First-principles data

r2SCAN+rVV10 run on pristine Rh(111) slab, band of the antisymmetric C-H stretch of CH3 bonded to Al and Rh (2 modes per cell) at the reacting site before the step Cl* + AlMe2* → AlMe2Cl (earlier: AlMe2Cl monomer dissociates at its bond to Cl), cell covering 1.0 square nanometres (remark: not checked against measurements) finished: infrared intensity per cell for polarization perpendicular to the surface = 2.2 km/mol
r2SCAN molecular dynamics run on 2×1 reconstructed (100) face of silicon with one OH and one hydrogen per dimer in a same-side arrangement along the row, after 0.8 OH groups per square nanometer are swapped for fluorine, recoil ejection of SiF from the surface, 1.18 nm² cell, 0 K, one simulation of a 8.701 eV kick along the outward normal to the whole SiF unit, which is anchored by 3 Si-Si bonds and whose Si sits 2.11 Å below the top atom finished: restoring force on SiF at 8.8 fs = 3.40 eV/Å, restoring force on SiF at 19.3 fs = 4.54 eV/Å, restoring force on SiF at 29.8 fs = 2.84 eV/Å, restoring force on SiF at 44.8 fs = 1.41 eV/Å, restoring force on SiF at 59.8 fs = 1.14 eV/Å, restoring force on SiF at 79.3 fs = 1.10 eV/Å
r2SCAN run on As_Ga near the Al2O3/In0.5Ga0.5As(110) interface, 9.1 Å toward the In0.5Ga0.5As interior from interface 2, at the lower (110) face of In0.5Ga0.5As against Al2O3, 4 As neighbour shell (remark: one site in one model; shallow levels aren't counted) finished: sole stable charge state within the In0.5Ga0.5As band gap = 1 e
r2SCAN+rVV10//rev-vdW-DF2 run on Al(N(CH3)2)2(iPr-amd) adsorbed on Al-terminated NiAl(100), iPr-amd: N,N'-diisopropylacetamidinate (remark: the same calculation in rev-vdW-DF2 missed its lab check on binding energies) finished: G_ads (harmonic), 10 Pa, 200 °C = -1.37 eV, G_ads (harmonic), 10 Pa, 300 °C = -0.97 eV, G_ads (harmonic), 10 Pa, 400 °C = -0.57 eV
rev-vdW-DF2 run on adsorbed Al(CH3)2 on Al-terminated Al3Ta(110) carrying 17.9 pre-adsorbed Ta per nm², 1.4 nm² of surface per periodic cell (remark: this method missed its lab check on clean surfaces) finished: formation energy relative to Al(s), CH4(g) and H2(g) = -1.29 eV, weakening of adsorption relative to the clean surface (positive if weaker) = -1.96 eV
DD-r2SCAN run on wurtzite GaN in P63mc, Sn on Ga's site next to interstitial H, net spin 0 μB at charge +2 and 1 μB at charge +1, in a metastable form at charge +2 (remark: one charge is never the lowest (negative U); the pair isn't bound at some charges; one vibration describes it poorly; from an extrapolated curve; such barriers missed their lab check, and real ones can be far lower) finished: classical thermal barrier for electron capture from the 1D configuration-coordinate model, starting charge state +2 = 0.12 eV, Marcus barrier for electron capture in charge state +2 = 0.03 eV, Marcus barrier for hole capture in charge state +1 = 0.16 eV
r2SCAN on HSE06 geometries run on w-aluminum nitride, Sc_Al–Li_Al complex, charge 0, spin 1, about Cs symmetry, nucleus: Sc with 5 N at 2.02 to 2.88 Å, part of the defect, 4.42 Å from the atom with the most spin (remark: not checked against measurements) finished: ⁴⁵Sc quadrupolar coupling constant CQ = -15.9 MHz
HSE06 run on monoclinic hafnium oxide in P2_1/c, Sn_Hf–La_Hf complex, charge 0, spin 1/2, about C1 symmetry, nucleus: La with 7 O at 2.23 to 2.48 Å, part of the defect, 4.45 Å from the atom with the most spin finished: atomic spin population (Voronoi partitioning) = 0.014 electrons, local s-channel spin population (PAW-sphere projection) = 0.002 electrons, p contribution to the site's PAW-sphere spin magnetisation = 0.009 electrons, d-projected spin magnetization within the atom's PAW sphere = 0.002 electrons, atomic f spin population ρf (PAW sphere) = 0.002 electrons
r2SCAN run on zinc-blende GaP in F-43m, C migration by the interstitial mechanism, path: the lowest for long-range travel, charge +2 (remark: not checked against measurements) finished: lowest principal component of the activation elastic dipole tensor, transition state minus the orientation average of the ground state (positive if the crystal expands) = -4.9 eV, ΔP2 (ΔP1 ≤ ΔP2 ≤ ΔP3), principal values of the saddle-point elastic dipole minus the orientation-averaged ground-state dipole, positive = expansive = 2.3 eV, max. principal value of the migration dipole tensor, transition state minus orientational average of the ground state (> 0 for expansion) = 9.2 eV
HISS run on alpha-Al2O3 in R-3c, Re on Al's site, net spin 0 μB at charge +4 and 1 μB at charge +3 (remark: an unsure charge correction; such values missed their lab check) finished: reorganisation energy λ for q = +4, starting at the q = +3 equilibrium geometry = 1.21 eV, Huang–Rhys factor on the q = +4 potential energy surface, starting from the q = +3 structure = 16, effective phonon frequency ħΩ for charge state +4 in the +4/+3 configuration coordinate diagram = 68 meV, reorganisation energy λ for q = +3, starting at the q = +4 equilibrium geometry = 1.23 eV, Huang–Rhys factor on the q = +3 potential energy surface, starting from the q = +4 structure = 16, effective phonon frequency ħΩ for charge state +3 in the +4/+3 configuration coordinate diagram = 68 meV
PBE0-D3(BJ)/SMD//B3LYP-D4 with 12 explicit outer waters run on reaction [Ag(C3H3O4)(H2O)3] ⇌ [Ag(C3H2O4)(H2O)]⁻ + 2 H2O + H⁺ in aqueous solution, ligand, in any protonation state: malonate (remark: the same calculation in ωB97M-V/SMD missed its lab check; the method's mean absolute error on like measurements is 2.2 log units) finished: acidity constant pK_a at 25 °C = 0.1
PBEsol ΔSCF on r2SCAN geometries run on monoclinic zirconia in P2_1/c, Vac_O–Mg_Zr complex, charge -2, on the O site with 4 Zr at 2.15 to 2.27 Å, atom: Zr with 6 O at 2.09 to 2.22 Å, 2.1 Å from the defect (remark: such values missed their lab check, which had only other elements) finished: Zr 3d core-level binding energy shift from the defect-free crystal = -1.27 eV